{"compound": "a-SiC:H with 42 at.% H (modeled as Si40C44H60)", "system": "reaction Si-C + H2S → Si-SH + H-C of one molecule with one Si-C bond, at one 1.9 Å bond picked for a low transition state, with the attacked Si bonded to 4 C, and the leaving C to 4 Si at angles of 84°, 104° and 136° to the bond, with the molecule beside it, before it reacts", "method": "r2SCAN+rVV10", "remark": "the glass is a bond-switching model", "r(Si_attacked–C_leaving) [Å]": 1.92, "distance of the molecule's sulfur atom from the attacked silicon atom [Å]": 3.53, "interatomic distance between the reacting molecule's S and the migrating H [Å]": 1.35, "leaving C–transferred H separation [Å]": 2.26}
{"compound": "organosilicate glass (SiCOH) with CH2 as a quarter of its bridges (modelled as Si32C16O48H32)", "system": "reaction Si-C + CH3OH → Si-OCH3 + H-C of one molecule with one Si-C bond, at one 1.86 Å bond picked for a low transition state, with the attacked Si bonded to 3 O and 1 C, and the leaving C to 2 H and 2 Si at angles of 110°, 110° and 112° to the bond, in the product", "method": "r2SCAN+rVV10", "remark": "the glass is a bond-switching model", "r(Si_attacked–C_leaving) [Å]": 3.50, "distance of the molecule's oxygen atom from the attacked silicon atom [Å]": 1.61, "interatomic distance between the reacting molecule's O and the migrating H [Å]": 2.25, "leaving C–transferred H separation [Å]": 1.08}
{"compound": "organosilicate glass (SiCOH) with one methyl group to each Si (modelled as Si22C22O33H66)", "system": "reaction Si-CH3 + H2S → Si-SH + CH4 of one molecule with one Si-CH3 bond, at one 1.84 Å bond picked for a low transition state, with the attacked Si bonded to 3 O and 1 C, and the leaving C to 3 H and 1 Si at angles of 111°, 111° and 112° to the bond, with the molecule beside it, before it reacts", "method": "r2SCAN+rVV10", "remark": "the glass is a bond-switching model", "r(Si_attacked–C_leaving) [Å]": 1.84, "distance of the molecule's sulfur atom from the attacked silicon atom [Å]": 4.06, "interatomic distance between the reacting molecule's S and the migrating H [Å]": 1.35, "leaving C–transferred H separation [Å]": 3.34}